{"compound": "CaCu₂F₈", "space_group": "I422", "system": "(101) surface, top layer F, then F, from the bulk band edges", "method": "r²SCAN", "conduction band minimum below the vacuum level [eV]": 8.26}